Simulation summary

compound, symmetry, system, theory, remark, result
Mo-N bond-breaking reaction in wet etching of an oxidized molybdenum nitride surface (modeled as the cluster MoO2(OH)-NHMoO2OH) by aqueous H3PO4, -, "3 further explicit waters, etchant at 1 mol/L, a path on which the metal first binds the new group", PBE0-D3(BJ)/SMD//B3LYP-D4, "this method missed its lab check; includes the metal's uptake of water; the metal may hold too few waters; forms with a further bridge, which can be much lower, were left out", "reactant-complex free energy at 25 °C, referenced to the free reactants -0.1 kJ/mol; Gibbs free energy of the first transition state (Mo-O bond formation) relative to the separated reactants at 25 °C -1.7 kJ/mol; relative free energy ΔG of IM1 at 25 °C (bond still intact, new ligand other than water at the metal centre, separated reactants taken as zero) -11.6 kJ/mol; G_rel of intermediate 2 after coordination of a new non-water ligand to the metal and before bond cleavage (25 °C, reference: separated reactants) -37.5 kJ/mol; relative Gibbs energy of the post-reaction complex (25 °C, separated reactants as zero) -69.6 kJ/mol"
N dangling bond (backed by two Si) with added F near the interface of Si3N4 on the polar faces of Al0.25Ga0.75N, -, "3.3 Å into the amorphous Si3N4 from interface 1, the metal face, (0001), of Al0.25Ga0.75N against Si3N4", HISS, "one site in one model; the site was built around H, so may be tight; a lower structure may be missing; a nearby site is lower; a lower state of another sort isn't counted; not checked against measurements", "dissociation energy for release of a free F atom, defect charge q = 0 in both initial and final states 2.37 eV; binding energy of F in the p-type limit (E_F at the Al0.25Ga0.75N VBM, free-atom reference, positive if bound) 1.88 eV"
hexagonal La2O3, -, "complex of substitutional Sr on the La site and substitutional Si on the La site (Sr_La–Si_La), charge 0, C1 but nearly Cs symmetry, local vibrational mode: the 3rd highest of 4, mainly a stretch of O-Si", DFT-r2SCAN, "its lab check passed, but had no case like this", harmonic wavenumber 809 1/cm; harmonic wavenumber for ²⁸Si → ³⁰Si isotopic substitution at the Si atom of the defect 804 1/cm
"HfSSe-GaSe heterobilayer in AbbA BcA stacking with HfSSe uppermost, its S atoms at the interface, Hf in the middle and Se outermost", -, "sites lettered from the bottom, anions in capitals, strained to a common lattice", DFT (LDA), not checked against measurements, "E_VBM − E_vac (top side) -5.965 eV; E_C − E_vac,top -5.322 eV"
zinc blende ZnO with Sn on 4.17% of the cation sites and compensating vacancies on 4.17% of the cation sites, -, "stress-free, one quasi-random Zn44Sn2O48 cell", r2SCAN+rVV10, -, Bader charge of Sn (average) 2.36 e; Bader charge of Zn (average) 1.28 e; Bader charge of O (average) -1.27 e
a shorted capacitor of polar (Pca21) Hf0.5Zr0.5O2 (111) between Rh(111) electrodes, -, "6 cation planes thick, ordered alloy, fcc Rh strained to fit the film, abrupt single-domain model, polarization counted from cubic fluorite, with 1/2 O added and 1/2 H added for each outermost cation at its top interface", LDA on r2SCAN+rVV10 geometries, "not checked against measurements; such voltages were far off in lab checks, mostly with the wrong sign", internal bias voltage at zero displacement field (top minus bottom electron barrier height) 0.21 V
"hydroxylated α-Al2O3(0001), with 15.3 bridging OH per nm²", -, "reaction O-H* + ZrBr4 → O-ZrBr3* + HBr (first ligand exchange), 1.37 nm² cell", r2SCAN+rVV10, -, d(Zr–O) of the new bond in the product 1.94 Å
HfZrO4, Pc, "La on Zr's site next to La on Zr's site, polar orthorhombic phase, Hf and Zr in alternate (001) planes, charge -1, spin 1/2, about C1 symmetry, nucleus: La with 8 O at 2.23 to 2.97 Å, part of the defect, 5.79 Å from the atom with the most spin", DFT-HSE06, this charge is never the stable one, Voronoi spin population of the atom 0.000 electrons
CH3OH* → CH2OH* + H* on Mo(110) precovered with 5.3 Cl/nm², -, 1.12 nm² cell, harmonic transition-state theory on RPBE//rev-vdW-DF2, "the layer rearranges into a higher form than its reference, and a lower one may exist; the barrier may be too high, as the path starts above the reactants' lowest state", "log10 of the reverse rate constant in s⁻¹ at 300 °C, per site at unit coverages 5.3"
diamond-cubic Ge, "Fd-3m, No. 227", "Zn interstitial defect (Zn_i), at the measured lattice, charge +1, spin 1/2, about Td symmetry, nucleus: Ge with 4 Ge at 2.44 to 2.45 Å, 5.02 Å from the atom with the most spin, mean of 4 alike", PBEsol on HSE06 geometries, probably depends on the cell's size; the isotropic part lacks core polarization, isotropic ⁷³Ge hyperfine constant -30.5 MHz; anisotropic ⁷³Ge hyperfine coupling constant b (A∥ = a + 2b) -2.28 MHz
AlH2(dmap)* → AlH2* + dmap* on the Al-terminated NiAl(100) surface, -, dmap: 1-dimethylamino-2-propoxide, harmonic transition-state theory on optB88-vdW//rev-vdW-DF2, "the same calculation in rev-vdW-DF2 missed its lab check on barriers; only an estimate, as no saddle converged", "log10 of the forward rate constant in s⁻¹ at 200 °C -2.7; log10 of the forward rate constant in s⁻¹ at 300 °C 0.2; log10 of the forward rate constant in s⁻¹ at 400 °C 2.2; log10 of the reverse rate constant in s⁻¹ at 300 °C, per site at unit coverages 2.1; log₁₀ of the surface reaction probability per collision from the gas phase at 300 °C 0.0"
amorphous indium gallium zinc oxide with an atomic ratio of In:Ga:Zn = 3:1:1, -, "O atom (bonded to 4 In; 2.95 Å from the defect) at an O vacancy (charge +2; the missing O was bonded to 2 In, 1 Ga and 1 Zn; nearest metals Zn at 2.3 Å, In at 2.5 Å, In at 2.7 Å, Ga at 2.9 Å and In at 3.1 Å)", DFT-r2SCAN, "not checked against measurements; a learned potential made the glass; without the cell's charged background, about 0.2 eV higher per unit of positive charge; with the core hole its sign may differ", "O 1s binding energy shift in the initial-state approximation, relative to the O mean in the pristine film 0.70 eV; initial-state contribution to the O 1s binding energy shift, referenced to the same atom with no defect present 0.20 eV"
amorphous Ta2O5 with 4.7 OH groups/nm², -, "C atom (in C6H19N3OTa; bonded to 3 H and N; one of 6 alike) of the adsorbed product of the step O-Ta(NMe2)4* + H2O → O-Ta(NMe2)3(OH)* + HNMe2 (earlier: Ta(NMe2)5 binds at O-H and loses NMe2 as HNMe2), coverage 0.79 per nm²", r2SCAN+rVV10, "one small patch, and a learned potential made the glass; the surface is metastable, as it has a lower form; the product may have lower forms", "C-H bond length (min) 1.09 Å; C-H bond length (max) 1.10 Å; C–N bond length 1.46 Å; height along the surface normal, measured from the adsorbate-free slab's topmost heavy atom 1.3 Å"
individual Pd atom on the (111) surface of Au, -, -, transition-state theory on RPBE with r2SCAN+rVV10's prefactor, the same calculation in r2SCAN+rVV10 missed its lab check on barriers, k_hop per path along the easiest direction (T = 25 °C) 3.8e+10 s⁻¹; k_hop per path along the easiest direction (T = 100 °C) 8.7e+10 s⁻¹
"ZrO2:Ca (Pca2₁, 6.25% cation-site substitution, 3.12% of O sites vacant for charge balance)", -, "(111) film at 0% biaxial strain, one quasi-random Zr30Ca2O62 cell, lowest unconstrained path found for polarization reversal in 32 formula units", r2SCAN+rVV10, the polar phase is strongly distorted, cell volume per cation at the saddle point 34.26 Å3; calculated bandgap (at the transition state) 3.76 eV
monoclinic HfO2, -, "complex of a H interstitial defect and substitutional La on the Hf site (H_i–La_Hf), in its lowest form at each charge", DFT-HSE06, not checked against measurements, "lowest principal elastic dipole moment at charge 0 (positive sign: defect expands the lattice) 14.5 eV; intermediate principal elastic dipole component, charge 0 (sign convention: positive = expansive) 22.7 eV; elastic dipole tensor, max. principal value (q = 0, > 0 for expansion) 23.8 eV"